Computed values

Zr$_{4}$SnC$_{2}$Sb [P-6m2, #187] by DFT (PBEsol) → electronic density of states near the Fermi level (within about 0.2 eV) 0.483 states/eV per atom, G$_{VRH}$ 71.80 GPa, E$_{VRH}$ 184.2 GPa, C$_{11}$ 205.1 GPa, C$_{12}$ 99.89 GPa, C$_{13}$ 105.0 GPa
Zr2SSeTe2 [P3m1], -1% biaxial strain in the (0001) plane by DFT-LDA → electronic density of states near the Fermi level (within about 0.2 eV) 0.278 states/eV per atom, strain energy per atom 1.859 meV/atom, average in-plane stress (tensile positive) -1.072 GPa
YCo$_{3}$B$_{2}$ [P6/mmm, #191], 5 GPa by DFT (PBEsol) → electronic density of states near the Fermi level (within about 0.2 eV) 0.517 states/eV per atom
Sc$_{2}$Rh$_{6}$B [Fm-3m, #225], with the lattice vectors of Ti$_{2}$Rh$_{6}$B by r2SCAN+D3(BJ) → electronic density of states near the Fermi level (within about 0.2 eV) 0.534 states/eV per atom
LaAgSb [I4$_{1}$md, #109] by hybrid DFT (HSE06) → electronic density of states near the Fermi level (within about 0.2 eV) 0.493 states/eV per atom
Cu$_{3}$AsS$_{4}$ [P-43m, #215], under biaxial strain of +1% in the (111) plane by DFT (r2SCAN) → electronic density of states near the Fermi level (within about 0.2 eV) 0.295 states/eV per atom, strain energy per atom 1.752 meV/atom, average in-plane stress (tensile positive) 1.434 GPa
Sc$_{2}$PBi [P6$_{3}$/mmc, #194] by DFT-LDA (remark: doubtful: it relaxed to a cell whose proportions differ from the given one's by over 8%) → electronic density of states near the Fermi level (within about 0.2 eV) 0.670 states/eV per atom
IrCu$_{3}$ [P6$_{3}$/mmc, #194] by hybrid DFT (HSE06) → electronic density of states near the Fermi level (within about 0.2 eV) 0.511 states/eV per atom
Au$_{3}$InSnBi [R3, #146], sheared by +3.6% between the [11-20] and [1-100] axes by r2SCAN+SOC → electronic density of states near the Fermi level (within about 0.2 eV) 0.364 states/eV per atom
TiBiTe2 [P-6m2] by DFT-LDA → electronic density of states near the Fermi level (within about 0.2 eV) 0.693 states/eV per atom, avg. Fermi velocity v$_{F}$ 3.952 10⁵ m/s, maximum site-projected spin moment 0.000 μB
ZnTl2 [I4/mcm] by hybrid DFT (HSE06) → electronic density of states near the Fermi level (within about 0.2 eV) 0.367 states/eV per atom
AuAsTe$_{4}$ [C2/m, #12], uniaxial [100] strain of +0.75% by DFT (PBEsol) → electronic density of states near the Fermi level (within about 0.2 eV) 0.492 states/eV per atom, strain energy per atom 0.177 meV/atom, σ$_{uniaxial}$ (tensile > 0) 0.286 GPa
ScMo$_{2}$Al$_{4}$ [I4/mmm, #139] by DFT (PBEsol) → electronic density of states near the Fermi level (within about 0.2 eV) 0.508 states/eV per atom, G$_{VRH}$ 91.03 GPa, E$_{VRH}$ 225.5 GPa, C$_{11}$ 247.7 GPa, C$_{12}$ 107.3 GPa, C$_{13}$ 67.80 GPa
MnAu$_{2}$Ga [Fm-3m, #225] by rSCAN → electronic density of states near the Fermi level (within about 0.2 eV) 0.370 states/eV per atom, avg. Fermi velocity v$_{F}$ 9.058 10⁵ m/s, spin polarization P close to the Fermi level -24.82 %, maximum site-projected spin moment 4.135 μB
PtAg$_{3}$ [P4/mmm, #123] by DFT (PBEsol) → electronic density of states near the Fermi level (within about 0.2 eV) 0.391 states/eV per atom, avg. Fermi velocity v$_{F}$ 7.982 10⁵ m/s, G$_{VRH}$ 43.46 GPa, E$_{VRH}$ 118.9 GPa, C$_{11}$ 233.6 GPa, C$_{12}$ 92.45 GPa
TiMoN [P31m, #157] by OFR2 → electronic density of states near the Fermi level (within about 0.2 eV) 0.471 states/eV per atom
Y$_{2}$NS [P6$_{3}$/mmc, #194] by r2SCAN-L → electronic density of states near the Fermi level (within about 0.2 eV) 0.363 states/eV per atom
TiCoGe [P-62m, #189], under biaxial strain of +2.4% in the (0001) plane by BEEF-vdW (remark: doubtful: the average over energy may be far from the value at the Fermi level itself, and can even change the other way) → electronic density of states near the Fermi level (within about 0.2 eV) 0.838 states/eV per atom
NbTiSi [I4/mmm] by MS0 → electronic density of states near the Fermi level (within about 0.2 eV) 0.597 states/eV per atom
SrCr$_{2}$C$_{2}$ [I4/mmm, #139] by DFT (PBEsol) → electronic density of states near the Fermi level (within about 0.2 eV) 0.881 states/eV per atom, maximum site-projected spin moment 0.000 μB
TiVMoCo [F-43m, #216] by optB88-vdW → electronic density of states near the Fermi level (within about 0.2 eV) 0.728 states/eV per atom, avg. Fermi velocity v$_{F}$ 2.397 10⁵ m/s
Ba$_{2}$MgAl$_{7}$ [P-4m2, #115] by OFR2 (remark: doubtful) → electronic density of states near the Fermi level (within about 0.2 eV) 0.274 states/eV per atom
Au$_{2}$AgSn [I-4m2, #119] by DFT (PBEsol) → electronic density of states near the Fermi level (within about 0.2 eV) 0.264 states/eV per atom, avg. Fermi velocity v$_{F}$ 9.541 10⁵ m/s, G$_{VRH}$ 18.62 GPa, E$_{VRH}$ 53.07 GPa, C$_{11}$ 139.5 GPa, C$_{12}$ 108.6 GPa
InCu$_{2}$Sn$_{4}$ [R-3m, #166], (11-20)-plane biaxial strain: +2%, cell clamped out of plane by HSE12 → electronic density of states near the Fermi level (within about 0.2 eV) 0.324 states/eV per atom, strain energy per atom 7.034 meV/atom, average in-plane stress (tensile positive) 2.172 GPa